Calculated properties

[HSEsol] Fe₂Ni₃Pt (P4/mmm) (remark: doubtful: it relaxed to a cell whose proportions differ from the given one's by over 8%): electronic DOS in a window of about ±0.2 eV centered on the Fermi energy = 0.335 states/eV per atom, spin polarization around the Fermi energy = -37.72 %, largest local spin magnetic moment μ_spin = 3.417 Bohr magnetons